Calculated properties

Crystal; Symmetry; Method; Result; experimental value
chalcopyrite CdSnP2; I-42d; DFT (LDA); computed energy band gap 0.19 eV; band gap = 1.14 eV
Cu2GeS3; P31m, #157; PET-MAD-S 1.6 (machine-learned potential); formation enthalpy -0.34 eV/atom; Cu2GeS3 (Cc): formation enthalpy = -226 kJ/mol (298 K, EMF)